Relaxed structures from a DFT study of these cases:
- a 2-atom Al cluster on monolayer 1T-HfS2
- a single Al adatom on monolayer 1T-HfS2
- a 3-atom Al cluster on monolayer 1T-HfS2
- a 4-atom Al cluster on monolayer 1T-HfS2
- a 5-atom Al cluster on monolayer 1T-HfS2
- a 6-atom Al cluster on monolayer 1T-HfS2

They can include metastable forms and reference structures, such as a clean host or a free molecule. Learned potentials proposed many of the starting structures, and made any amorphous part.

A slab (Al5Hf16S32, net moment 0.8 μB), relaxed in PBEsol:
53
Lattice="14.3895 0 0 7.1948 12.4617 0 0 0 21.1873" pbc="T T F"
S 10.763 2.001 1.834
S 8.952 5.202 1.804
S 12.652 5.242 1.822
S 14.487 2.024 1.851
S 7.198 8.381 1.933
S 10.82 8.412 1.932
S 3.61 2.021 1.99
S 7.12 2.004 1.957
S 5.352 5.149 1.952
S 16.204 5.177 1.98
S 14.377 8.338 2.043
S 17.967 8.322 2.029
S 19.806 11.427 1.981
S 9.041 11.453 1.983
S 12.584 11.42 2.053
S 16.163 11.427 2.05
Hf 12.64 3.074 3.076
Hf 10.787 6.281 3.14
Hf 8.943 3.101 3.179
Hf 7.134 6.285 3.251
Hf 1.839 3.073 3.409
Hf 5.337 3.07 3.44
Hf 14.432 6.233 3.382
Hf 8.995 9.412 3.414
Hf 18.015 12.425 3.395
Hf 7.248 12.453 3.417
Hf 3.598 6.226 3.456
Hf 16.19 9.347 3.511
Hf 12.586 9.384 3.512
Hf 19.786 9.36 3.454
Hf 14.339 12.429 3.506
Hf 10.793 12.453 3.547
S 10.796 4.152 4.666
S 12.615 1.177 4.829
S 14.302 4.087 4.82
S 7.241 4.202 4.806
S 9.013 7.205 4.785
S 1.772 1.057 4.935
S 9.047 1.144 4.893
S 3.582 4.137 4.905
S 12.516 7.139 4.88
S 5.448 7.246 4.863
S 16.163 7.228 4.917
S 7.209 10.402 4.901
S 18.011 10.427 4.927
S 5.404 1.064 4.976
S 10.764 10.348 4.97
S 14.38 10.381 4.983
Al 12.508 3.27 6.289
Al 9.961 2.527 6.601
Al 11.468 5.757 6.579
Al 8.385 4.609 6.847
Al 9.224 7.037 7.189

A slab (Al5Hf16S32, net moment 0.6 μB), relaxed in rev-vdW-DF2:
53
Lattice="14.5171 0 0 7.2586 12.5722 0 0 0 21.3752" pbc="T T F"
S 9.033 5.248 1.823
S 12.766 5.288 1.848
S 10.862 2.021 1.852
S 14.616 2.047 1.882
S 3.639 2.047 2.026
S 7.186 2.028 1.983
S 5.398 5.198 1.983
S 16.351 5.224 2.016
S 7.26 8.453 1.956
S 10.914 8.48 1.959
S 19.985 11.523 2.002
S 9.12 11.557 2.012
S 14.505 8.408 2.073
S 18.127 8.392 2.06
S 12.693 11.522 2.078
S 16.305 11.523 2.072
Hf 12.747 3.101 3.106
Hf 9.033 3.131 3.206
Hf 10.882 6.326 3.167
Hf 7.203 6.341 3.28
Hf 14.558 6.283 3.418
Hf 9.074 9.497 3.439
Hf 18.178 12.533 3.414
Hf 1.849 3.104 3.455
Hf 5.386 3.098 3.473
Hf 3.632 6.282 3.495
Hf 16.332 9.43 3.541
Hf 19.962 9.441 3.484
Hf 12.696 9.468 3.54
Hf 14.464 12.54 3.531
Hf 7.307 12.566 3.45
Hf 10.887 12.566 3.58
S 10.895 4.187 4.706
S 12.721 1.182 4.85
S 7.316 4.239 4.834
S 9.091 7.272 4.811
S 9.13 1.151 4.914
S 14.416 4.124 4.853
S 3.618 4.174 4.948
S 12.625 7.205 4.911
S 5.499 7.312 4.901
S 7.272 10.492 4.933
S 1.786 1.063 4.975
S 5.456 1.073 5.012
S 16.306 7.295 4.957
S 10.859 10.441 5.002
S 14.505 10.475 5.015
S 18.171 10.521 4.959
Al 12.585 3.31 6.424
Al 10.008 2.477 6.723
Al 11.56 5.842 6.669
Al 8.426 4.59 6.944
Al 9.246 7.075 7.256

A slab (Al5Hf16S32), relaxed in PBEsol:
53
Lattice="14.3895 0 0 7.1948 12.4617 0 0 0 21.1873" pbc="T T F"
S 12.565 11.455 1.724
S 10.737 8.195 1.847
S 14.45 8.229 1.816
S 3.591 2.117 1.935
S 7.233 2.18 1.904
S 18.087 8.265 1.928
S 8.93 11.422 1.924
S 16.281 11.444 1.863
S 14.353 2.116 2.006
S 5.418 5.232 1.994
S 16.212 5.211 1.968
S 7.15 8.275 1.987
S 19.768 11.413 2.011
S 10.767 2.087 2.1
S 8.983 5.168 2.054
S 12.573 5.201 2.068
Hf 12.597 9.306 3.032
Hf 7.206 0.039 3.09
Hf 3.589 0.001 3.231
Hf 8.981 9.277 3.281
Hf 16.275 9.302 3.251
Hf 14.33 0.05 3.372
Hf 5.4 3.179 3.384
Hf 16.186 3.191 3.399
Hf 14.441 6.226 3.436
Hf 8.973 3.13 3.539
Hf 12.572 3.136 3.532
Hf 3.619 6.224 3.496
Hf 7.19 6.225 3.526
Hf 10.742 6.195 3.484
Hf 19.746 9.318 3.457
Hf 17.986 12.441 3.498
S 14.383 10.359 4.632
S 10.879 10.329 4.723
S 5.399 0.98 4.779
S 1.844 1.017 4.894
S 12.6 1.009 4.945
S 3.606 4.13 4.902
S 14.43 4.185 4.925
S 9.007 7.342 4.916
S 16.189 7.341 4.864
S 12.62 7.435 4.897
S 17.933 10.331 4.882
S 8.801 0.904 4.951
S 7.139 4.136 4.96
S 10.77 4.171 4.995
S 5.392 7.293 4.958
S 7.296 10.409 4.981
Al 9.087 11.46 6.006
Al 12.822 9.426 6.197
Al 14.061 12.219 6.188
Al 11.299 11.395 7.456
Al 13.554 10.775 8.409

A slab (Al5Hf16S32, net moment 0.5 μB), relaxed in rev-vdW-DF2:
53
Lattice="14.5171 0 0 7.2586 12.5722 0 0 0 21.3752" pbc="T T F"
S 10.859 8.286 1.843
S 12.724 11.558 1.798
S 14.598 8.32 1.887
S 9.03 11.528 1.905
S 16.384 11.518 1.937
S 14.513 2.15 2.012
S 3.629 2.153 1.98
S 7.268 2.159 1.967
S 9.047 5.213 2.037
S 5.436 5.262 2.047
S 16.364 5.257 2.02
S 7.183 8.34 1.984
S 18.189 8.339 2.001
S 19.934 11.502 2.009
S 10.885 2.109 2.062
S 12.71 5.26 2.066
Hf 12.725 9.39 3.075
Hf 3.639 0.007 3.227
Hf 9.049 9.349 3.242
Hf 7.303 0.041 3.253
Hf 14.457 0.047 3.341
Hf 16.395 9.403 3.389
Hf 10.871 0.003 3.501
Hf 9.072 3.135 3.524
Hf 5.457 3.205 3.459
Hf 12.687 3.169 3.519
Hf 16.332 3.224 3.457
Hf 10.828 6.241 3.455
Hf 7.253 6.272 3.536
Hf 14.575 6.277 3.484
Hf 19.895 9.4 3.476
Hf 3.639 6.284 3.572
S 10.92 10.425 4.729
S 14.45 10.447 4.787
S 1.857 0.974 4.909
S 5.415 0.98 4.866
S 8.977 0.978 4.945
S 12.732 1.023 4.931
S 9.092 7.413 4.901
S 12.697 7.465 4.913
S 7.359 10.502 4.949
S 18.123 10.459 4.941
S 3.634 4.162 4.974
S 7.239 4.181 4.984
S 10.876 4.216 4.982
S 14.54 4.209 4.963
S 5.457 7.365 4.993
S 16.317 7.387 4.959
Al 9.118 11.53 6.075
Al 12.761 9.404 6.281
Al 13.799 12.2 6.504
Al 11.13 11.136 7.744
Al 13.443 10.548 8.626

A slab (Al6Hf16S32, net moment 1.7 μB), relaxed in r2SCAN+rVV10:
54
Lattice="14.534 0 0 7.267 12.5868 0 0 0 21.4" pbc="T T F"
S 10.918 8.273 1.782
S 12.755 11.616 1.85
S 7.169 8.309 1.896
S 14.62 8.317 1.907
S 9.066 11.629 1.863
S 3.637 2.189 2.018
S 7.279 2.151 2.048
S 5.408 5.237 2.047
S 18.169 8.329 2.008
S 16.384 11.534 1.998
S 19.981 11.524 2.032
S 10.918 2.12 2.112
S 14.55 2.147 2.073
S 9.083 5.258 2.083
S 12.753 5.255 2.102
S 16.37 5.256 2.071
Hf 9.054 9.415 3.006
Hf 12.743 9.427 3.073
Hf 3.648 0.052 3.298
Hf 7.297 0.024 3.366
Hf 14.5 0.033 3.391
Hf 16.38 9.395 3.416
Hf 19.923 9.382 3.421
Hf 5.432 3.173 3.517
Hf 9.078 3.15 3.535
Hf 16.367 3.203 3.529
Hf 7.182 6.246 3.462
Hf 10.915 6.265 3.456
Hf 14.59 6.288 3.522
Hf 18.163 12.573 3.498
Hf 12.728 3.155 3.563
Hf 3.619 6.271 3.566
S 10.876 10.43 4.627
S 9.075 7.482 4.842
S 7.383 10.419 4.818
S 14.429 10.444 4.792
S 1.843 0.98 4.916
S 5.438 0.96 4.921
S 9.045 1.009 4.927
S 12.747 1 4.941
S 12.693 7.53 4.909
S 18.158 10.447 4.903
S 3.635 4.168 5.016
S 7.254 4.211 4.966
S 14.54 4.219 4.994
S 10.893 4.253 4.973
S 5.469 7.366 4.953
S 16.332 7.383 4.975
Al 9.106 9.477 6.093
Al 12.697 9.609 6.24
Al 2.439 0.296 7.129
Al 5.009 0.211 7.233
Al 10.59 10.415 7.903
Al 13.02 10.678 8.546

A slab (Al6Hf16S32, net moment 1.8 μB), relaxed in r2SCAN+rVV10:
54
Lattice="14.534 0 0 7.267 12.5868 0 0 0 21.4" pbc="T T F"
S 12.794 5.292 1.848
S 10.896 2.031 1.871
S 14.637 2.061 1.911
S 9.052 5.245 1.896
S 3.655 2.079 2.04
S 7.194 2.066 2.004
S 5.41 5.205 2.03
S 16.374 5.226 2.024
S 7.276 8.435 2.002
S 14.544 8.413 2.031
S 10.914 8.471 1.963
S 16.317 11.523 2.041
S 9.129 11.569 2.016
S 12.71 11.57 2.048
S 18.162 8.391 2.072
S 20.006 11.565 2.054
Hf 12.779 3.117 3.12
Hf 9.064 3.064 3.245
Hf 10.913 6.317 3.185
Hf 7.198 6.327 3.307
Hf 14.579 6.305 3.398
Hf 9.086 9.533 3.437
Hf 18.117 12.546 3.425
Hf 1.85 3.099 3.486
Hf 5.366 3.097 3.491
Hf 18.143 6.285 3.509
Hf 16.343 9.43 3.505
Hf 12.715 9.508 3.454
Hf 19.974 9.471 3.489
Hf 7.329 12.583 3.469
Hf 14.513 12.581 3.517
Hf 3.632 0.006 3.56
S 10.931 4.193 4.726
S 9.11 1.122 4.866
S 12.709 1.158 4.884
S 14.43 4.147 4.866
S 7.388 4.239 4.933
S 5.494 7.32 4.888
S 9.109 7.256 4.882
S 12.646 7.287 4.856
S 16.302 7.309 4.945
S 7.279 10.489 4.921
S 18.163 10.517 4.938
S 1.784 1.052 4.982
S 5.457 1.064 4.988
S 3.622 4.184 4.957
S 10.884 10.445 4.952
S 14.51 10.478 4.952
Al 9.159 5.252 6.019
Al 12.736 3.088 6.247
Al 12.187 6.926 7.153
Al 10.834 4.589 7.787
Al 13.662 5.133 8.232
Al 12.464 2.927 8.776

A slab (Al6Hf16S32), relaxed in r2SCAN+rVV10:
54
Lattice="14.534 0 0 7.267 12.5868 0 0 0 21.4" pbc="T T F"
S 12.744 5.231 1.783
S 14.605 8.424 1.844
S 10.773 8.46 1.83
S 7.204 2.107 1.946
S 8.941 5.261 1.864
S 12.678 11.64 1.943
S 10.91 2.028 1.958
S 16.456 5.173 1.972
S 14.592 2.035 2.073
S 3.647 2.088 2.063
S 5.436 5.219 2.057
S 7.23 8.409 2.085
S 18.221 8.386 2.069
S 16.322 11.528 2.063
S 9.083 11.555 2.149
S 20.006 11.564 2.181
Hf 10.869 6.272 3.1
Hf 12.692 9.449 3.064
Hf 14.632 6.289 3.197
Hf 9.07 3.156 3.255
Hf 12.752 3.166 3.254
Hf 7.228 0.092 3.418
Hf 3.666 0.067 3.539
Hf 1.893 3.121 3.51
Hf 5.453 3.142 3.529
Hf 3.663 6.275 3.529
Hf 7.22 6.276 3.474
Hf 9.029 9.417 3.491
Hf 16.401 9.382 3.451
Hf 18.09 12.561 3.501
Hf 19.976 9.439 3.591
Hf 7.323 12.56 3.605
S 12.71 7.328 4.618
S 10.911 4.306 4.728
S 14.495 4.295 4.844
S 9.028 1.115 4.892
S 9.191 7.253 4.868
S 16.266 7.303 4.866
S 11.027 10.387 4.926
S 14.425 10.419 4.867
S 5.479 1.036 4.992
S 1.846 1.07 5.028
S 12.624 1.203 5.006
S 3.64 4.195 4.99
S 7.364 4.151 4.958
S 5.468 7.305 4.998
S 7.305 10.461 5.035
S 18.105 10.488 4.98
Al 12.775 9.4 6.13
Al 9.294 3.522 6.461
Al 11.824 2.733 6.638
Al 10.15 6.008 6.668
Al 13.634 4.598 7.035
Al 12.543 7.004 7.049

A slab (Al6Hf16S32, net moment 0.1 μB), relaxed in r2SCAN+rVV10:
54
Lattice="14.534 0 0 7.267 12.5868 0 0 0 21.4" pbc="T T F"
S 3.621 2.058 1.899
S 16.311 5.239 1.877
S 5.499 5.262 1.893
S 18.18 8.468 1.946
S 7.342 2.074 1.982
S 14.495 2.082 2.03
S 12.692 5.204 2.034
S 7.24 8.418 2.039
S 10.88 8.382 2.048
S 14.532 8.432 1.963
S 9.032 11.534 2.028
S 12.75 11.527 1.982
S 16.4 11.571 2.009
S 10.914 2.075 2.073
S 9.092 5.215 2.054
S 19.956 11.561 2.056
Hf 5.462 3.118 3.232
Hf 18.154 6.321 3.202
Hf 1.828 3.157 3.315
Hf 14.508 6.343 3.327
Hf 10.911 12.521 3.335
Hf 7.292 6.32 3.385
Hf 16.35 9.479 3.417
Hf 14.586 12.551 3.438
Hf 9.121 3.104 3.495
Hf 12.689 3.116 3.505
Hf 10.904 6.296 3.502
Hf 9.075 9.44 3.501
Hf 12.717 9.437 3.464
Hf 19.955 9.484 3.485
Hf 21.741 12.572 3.485
Hf 18.157 12.575 3.57
S 5.435 1.063 4.837
S 3.697 4.237 4.767
S 16.378 7.314 4.824
S 1.866 1.09 4.891
S 7.188 4.196 4.891
S 14.621 4.246 4.896
S 5.372 7.28 4.885
S 9.05 7.325 4.921
S 12.767 7.331 4.893
S 7.252 10.49 4.943
S 10.911 10.526 4.897
S 14.542 10.479 4.9
S 9.046 1.046 4.969
S 12.737 1.059 4.988
S 10.902 4.191 4.953
S 18.14 10.449 4.96
Al 5.636 4.016 6.696
Al 4.147 6.162 6.696
Al 16.036 4.582 6.821
Al 2.578 2.184 6.879
Al 5.071 1.529 7.167
Al 16.316 7.146 7.325

A slab (Al6Hf16S32), relaxed in r2SCAN+rVV10:
54
Lattice="14.534 0 0 7.267 12.5868 0 0 0 21.4" pbc="T T F"
S 10.915 8.262 1.796
S 7.169 8.313 1.873
S 14.608 8.303 1.911
S 9.054 11.624 1.857
S 12.735 11.601 1.856
S 7.266 2.148 2.044
S 3.621 2.181 2.029
S 5.405 5.229 2.049
S 18.159 8.326 2.005
S 16.379 11.526 1.999
S 19.977 11.528 2.024
S 10.915 2.118 2.103
S 14.537 2.147 2.078
S 9.089 5.245 2.077
S 12.742 5.243 2.106
S 16.356 5.248 2.08
Hf 9.054 9.415 3
Hf 12.75 9.424 3.079
Hf 3.649 0.052 3.288
Hf 7.307 0.026 3.355
Hf 14.5 0.032 3.392
Hf 7.194 6.255 3.45
Hf 16.383 9.398 3.414
Hf 19.928 9.385 3.411
Hf 5.439 3.179 3.518
Hf 9.083 3.15 3.535
Hf 16.358 3.206 3.537
Hf 10.916 6.266 3.469
Hf 14.582 6.287 3.532
Hf 18.168 12.578 3.499
Hf 12.723 3.154 3.571
Hf 18.156 6.276 3.564
S 10.867 10.434 4.631
S 9.071 7.485 4.841
S 7.377 10.417 4.811
S 14.445 10.457 4.794
S 1.85 0.977 4.917
S 5.454 0.961 4.913
S 9.049 1.012 4.923
S 12.756 1.003 4.949
S 5.476 7.367 4.94
S 12.699 7.54 4.917
S 18.17 10.451 4.9
S 3.645 4.179 5.015
S 7.26 4.225 4.965
S 14.546 4.224 5.009
S 10.896 4.253 4.983
S 16.344 7.389 4.971
Al 9.102 9.481 6.097
Al 12.697 9.63 6.239
Al 2.453 0.329 7.142
Al 5.016 0.228 7.227
Al 10.58 10.445 7.902
Al 13.007 10.696 8.546

A slab (Al6Hf16S32, net moment 1.4 μB), relaxed in r2SCAN+rVV10:
54
Lattice="14.534 0 0 7.267 12.5868 0 0 0 21.4" pbc="T T F"
S 12.714 5.241 1.748
S 10.884 2.018 1.88
S 14.613 2.025 1.907
S 16.421 5.208 1.94
S 14.551 8.487 1.921
S 3.662 2.061 2.025
S 7.198 2.081 2.021
S 5.435 5.21 2.046
S 9.047 5.245 1.951
S 10.888 8.448 1.988
S 9.11 11.544 2.045
S 16.326 11.544 2.036
S 12.71 11.592 2.043
S 7.263 8.425 2.053
S 18.147 8.38 2.109
S 19.989 11.54 2.087
Hf 12.766 3.115 3.114
Hf 14.536 6.332 3.099
Hf 10.936 6.304 3.219
Hf 9.073 3.06 3.271
Hf 1.856 3.108 3.424
Hf 7.213 6.331 3.386
Hf 12.725 9.525 3.42
Hf 7.248 0.009 3.537
Hf 5.359 3.098 3.503
Hf 3.648 6.247 3.496
Hf 9.087 9.517 3.478
Hf 16.336 9.499 3.485
Hf 19.964 9.455 3.539
Hf 7.322 12.576 3.482
Hf 18.122 12.554 3.461
Hf 3.639 0.004 3.567
S 10.958 4.177 4.747
S 14.458 4.224 4.811
S 12.751 7.285 4.795
S 9.106 1.121 4.901
S 12.718 1.173 4.907
S 9.156 7.246 4.933
S 5.467 7.308 4.939
S 16.207 7.267 4.936
S 1.795 1.088 4.963
S 5.456 1.069 5.001
S 3.597 4.181 4.957
S 7.382 4.221 4.974
S 7.286 10.502 4.958
S 10.919 10.453 4.955
S 14.51 10.474 4.951
S 18.139 10.511 4.968
Al 9.15 5.229 6.049
Al 14.424 6.328 6.142
Al 12.694 3.091 6.241
Al 10.896 4.436 7.777
Al 13.491 4.94 8.091
Al 12.475 2.709 8.901

A slab (Al6Hf16S32, net moment 0.6 μB), relaxed in PBEsol:
54
Lattice="14.3895 0 0 7.1948 12.4617 0 0 0 21.1873" pbc="T T F"
S 3.576 2.047 1.884
S 7.259 2.052 1.949
S 5.444 5.192 1.865
S 16.147 5.172 1.854
S 14.387 8.347 1.913
S 18 8.378 1.892
S 12.627 11.414 1.94
S 10.797 2.05 2.021
S 14.36 2.065 1.985
S 9.006 5.159 2
S 12.565 5.155 1.978
S 7.174 8.338 1.982
S 10.775 8.299 1.992
S 8.947 11.426 1.982
S 16.236 11.46 1.961
S 19.755 11.45 2
Hf 5.412 3.083 3.233
Hf 17.98 6.261 3.166
Hf 1.802 3.123 3.315
Hf 7.229 6.264 3.341
Hf 14.361 6.282 3.29
Hf 10.81 12.397 3.312
Hf 12.589 9.341 3.423
Hf 16.189 9.388 3.371
Hf 19.759 9.394 3.435
Hf 14.441 12.422 3.411
Hf 21.524 12.447 3.446
Hf 9.028 3.076 3.46
Hf 12.557 3.085 3.455
Hf 10.8 6.239 3.459
Hf 8.992 9.352 3.458
Hf 17.976 12.447 3.533
S 5.388 1.045 4.834
S 3.653 4.202 4.783
S 5.329 7.218 4.849
S 16.23 7.242 4.803
S 8.958 1.035 4.944
S 1.836 1.055 4.874
S 7.13 4.173 4.871
S 10.792 4.15 4.917
S 14.435 4.207 4.869
S 8.962 7.255 4.885
S 12.643 7.26 4.869
S 17.958 10.34 4.927
S 7.175 10.385 4.907
S 10.803 10.418 4.875
S 14.403 10.366 4.874
S 12.604 1.049 4.951
Al 5.546 3.981 6.635
Al 4.054 6.164 6.614
Al 15.895 4.623 6.719
Al 2.601 2.228 6.784
Al 5.067 1.461 7.165
Al 16.074 7.208 7.284

A slab (Al6Hf16S32, net moment 0.3 μB), relaxed in rev-vdW-DF2:
54
Lattice="14.5171 0 0 7.2586 12.5722 0 0 0 21.3752" pbc="T T F"
S 3.61 2.059 1.882
S 16.289 5.233 1.867
S 5.495 5.252 1.879
S 14.517 8.421 1.946
S 18.16 8.454 1.927
S 7.33 2.071 1.967
S 14.477 2.08 2.007
S 9.085 5.208 2.03
S 12.674 5.2 2.011
S 7.238 8.409 2.017
S 10.872 8.373 2.032
S 9.024 11.521 2.01
S 12.739 11.512 1.964
S 19.931 11.549 2.037
S 16.38 11.556 1.995
S 10.898 2.07 2.053
Hf 5.454 3.113 3.236
Hf 18.137 6.311 3.196
Hf 1.822 3.152 3.312
Hf 14.486 6.336 3.32
Hf 10.905 12.507 3.33
Hf 7.293 6.317 3.374
Hf 16.332 9.471 3.414
Hf 14.569 12.535 3.439
Hf 9.111 3.101 3.49
Hf 12.669 3.111 3.495
Hf 10.894 6.292 3.498
Hf 9.071 9.433 3.499
Hf 12.702 9.425 3.462
Hf 19.935 9.478 3.476
Hf 21.716 12.557 3.48
Hf 18.136 12.56 3.572
S 5.428 1.064 4.849
S 3.681 4.225 4.799
S 16.366 7.301 4.834
S 1.861 1.083 4.891
S 7.184 4.197 4.894
S 14.585 4.235 4.894
S 5.374 7.277 4.885
S 9.039 7.318 4.93
S 12.753 7.322 4.909
S 10.899 10.516 4.911
S 14.528 10.467 4.914
S 9.034 1.047 4.983
S 12.721 1.058 4.995
S 10.886 4.185 4.961
S 18.12 10.434 4.972
S 7.241 10.48 4.952
Al 5.644 4.011 6.732
Al 4.151 6.204 6.727
Al 16 4.609 6.833
Al 2.573 2.171 6.907
Al 5.097 1.469 7.217
Al 16.254 7.225 7.362

A slab (Al6Hf16S32), relaxed in PBEsol:
54
Lattice="14.3895 0 0 7.1948 12.4617 0 0 0 21.1873" pbc="T T F"
S 7.108 8.236 1.841
S 10.809 8.19 1.784
S 8.973 11.503 1.833
S 12.602 11.479 1.833
S 14.454 8.228 1.878
S 16.217 11.407 1.948
S 7.188 2.128 1.995
S 10.805 2.097 2.04
S 14.394 2.126 2.021
S 3.589 2.156 1.988
S 5.35 5.176 2
S 9.002 5.193 2.021
S 12.612 5.191 2.047
S 16.197 5.2 2.024
S 17.978 8.241 1.958
S 19.774 11.408 1.969
Hf 8.968 9.323 3.015
Hf 12.626 9.333 3.094
Hf 7.239 0.024 3.316
Hf 14.353 0.028 3.348
Hf 3.615 0.052 3.274
Hf 7.131 6.194 3.406
Hf 10.809 6.206 3.434
Hf 16.22 9.304 3.38
Hf 19.732 9.293 3.376
Hf 8.996 3.119 3.485
Hf 12.594 3.122 3.517
Hf 5.388 3.153 3.482
Hf 16.19 3.18 3.49
Hf 14.432 6.223 3.485
Hf 17.975 6.215 3.526
Hf 17.988 12.454 3.451
S 10.757 10.344 4.661
S 8.974 7.385 4.825
S 7.282 10.323 4.797
S 14.322 10.364 4.788
S 1.815 0.98 4.882
S 5.41 0.957 4.893
S 8.961 1.001 4.887
S 12.626 0.994 4.909
S 7.191 4.184 4.929
S 10.787 4.203 4.946
S 5.423 7.29 4.909
S 16.179 7.311 4.939
S 12.579 7.436 4.899
S 17.989 10.349 4.867
S 3.603 4.139 4.981
S 14.398 4.179 4.97
Al 8.997 9.374 6.099
Al 12.583 9.505 6.222
Al 2.443 0.254 7.058
Al 5.015 0.179 7.171
Al 10.511 10.284 7.913
Al 12.959 10.554 8.553

A slab (Al6Hf16S32), relaxed in rev-vdW-DF2:
54
Lattice="14.5171 0 0 7.2586 12.5722 0 0 0 21.3752" pbc="T T F"
S 10.903 8.257 1.794
S 9.046 11.605 1.846
S 12.718 11.581 1.842
S 7.164 8.306 1.863
S 14.591 8.295 1.899
S 3.617 2.179 2.006
S 7.26 2.152 2.019
S 5.397 5.227 2.027
S 18.137 8.316 1.988
S 16.369 11.509 1.978
S 19.949 11.514 2.004
S 10.903 2.117 2.082
S 14.517 2.147 2.056
S 9.08 5.236 2.057
S 12.725 5.233 2.085
S 16.338 5.244 2.059
Hf 9.044 9.403 3.016
Hf 12.74 9.41 3.092
Hf 7.306 0.028 3.337
Hf 3.646 0.052 3.282
Hf 14.481 0.033 3.383
Hf 7.189 6.248 3.442
Hf 16.365 9.386 3.414
Hf 19.903 9.375 3.41
Hf 9.076 3.147 3.529
Hf 5.435 3.184 3.504
Hf 16.335 3.206 3.527
Hf 10.906 6.258 3.466
Hf 14.563 6.277 3.526
Hf 18.149 12.566 3.495
Hf 12.706 3.15 3.565
Hf 18.133 6.271 3.565
S 10.853 10.43 4.668
S 7.353 10.412 4.819
S 14.437 10.456 4.805
S 1.847 0.978 4.916
S 5.452 0.965 4.906
S 9.033 1.007 4.931
S 9.056 7.461 4.854
S 12.687 7.515 4.927
S 18.148 10.44 4.911
S 12.743 1 4.958
S 3.639 4.171 5.019
S 7.249 4.219 4.97
S 10.882 4.246 4.994
S 14.53 4.216 5.017
S 5.47 7.357 4.95
S 16.323 7.377 4.983
Al 9.06 9.455 6.149
Al 12.693 9.616 6.271
Al 5.031 0.287 7.24
Al 2.431 0.361 7.187
Al 10.569 10.429 7.958
Al 13.03 10.706 8.606
